DFT results

SevenNet-0 (machine-learned potential) gives LuYPCl in R3m, No. 160 a heat of formation of -1.6 eV atom⁻¹. PBE predicts that Y2AlN3 in C2/m, No. 12 has a heat of formation of -1.2 eV atom⁻¹. LDA gives Ge2VSbS5 in P3m1 (remark: doubtful: it includes the strain energy of another functional's geometry) a heat of formation of -0.6 eV atom⁻¹. PBE gives Zr3Nb2C5 in I4/mmm, No. 139 a heat of formation of -0.8 eV atom⁻¹. BLYP gives ordered Si0.5Ge0.5 in R3m, No. 160 (remark: doubtful: it includes the strain energy of another functional's geometry) a heat of formation of 0.1 eV atom⁻¹. PBEsol predicts that ordered Ta0.5Nb0.5N in P-6, No. 174 has a heat of formation of -1.3 eV atom⁻¹. revPBE gives a nanosheet of TiFeCl6 a heat of formation of -1.3 eV atom⁻¹. revPBE gives SrAlS2F in P4/mmm, No. 123 a heat of formation of -1.9 eV atom⁻¹.